With r2SCAN, we obtain for TaNb₃AsSb₃ in Pmm2 a lowest optical phonon at the zone centre (negative if imaginary) of 54.89 cm⁻¹.

With PBEsol, we obtain for CsLaTeSe in R3m an electron effective mass of 0.65 m_e.

Calculations on VZn2Al in P4/mmm with PBEsol yield an elastic constant C13 of 85.46 GPa, an elastic constant C33 of 227.3 GPa, an elastic constant C44 of 102.8 GPa, a Poisson's ratio (Hill average) of 0.229, a longitudinal speed of sound in a polycrystal of 6.267 km/s and a transverse speed of sound in a polycrystal of 3.714 km/s.

With PBEsol, we obtain for BaCa₂As₂ in P-3m1 a volume of 31.9 Å³/atom.

With PBEsol, we obtain for VNbSiGe in Pmm2 (lattice parameters set to TiNbSiGe values) a density of states within about 0.2 eV of the Fermi level of 0.724 states/eV per atom, a mean Fermi velocity of 4.440 10⁵ m/s, a Drude plasma energy (mean over directions) of 5.345 eV and a resistivity times mean free path, ρλ (mean over directions) of 8.857 10⁻¹⁶ Ω m².

Calculations on ZrV₅C₆ in P4/mmm with LDA yield a density of states within about 0.4 eV of the Fermi level of 0.563 states/eV per atom.

With evGW0@PBEsol, we obtain for Sr₄SnTe₅ in I4/mmm (under uniaxial strain of +1.5% in the [001] direction) a theoretical band gap of 1.27 eV.

Calculations on In₃GaAlAs₅ in Cm with LDA yield a volume of 25.3 Å³/atom.